Simulation summary

gas-phase ligand-exchange reaction BBr3 + BCl3 → BBr2Cl + BBrCl2
functional: ωB97X-D3(BJ)
length of the newly formed B–Cl bond in the first product: 1.73 Å
MBO of the newly formed B–Cl bond in product 1: 1.36
first product's Hirshfeld charge on boron: 0.11 e
B-Br distance (new bond, second product): 1.90 Å
Mayer bond order (MBO) of the newly formed B–Br bond in the second product: 1.34
charge on the boron centre in the second product by Hirshfeld partitioning: 0.14 e